- Mn2PdPtTe8 (C2/m): r2SCAN (remark: doubtful: it includes the strain energy of another functional's geometry) mixing energy relative to MnPdTe₄ and MnPtTe₄ in the P2/m structure 0.006 meV atom⁻¹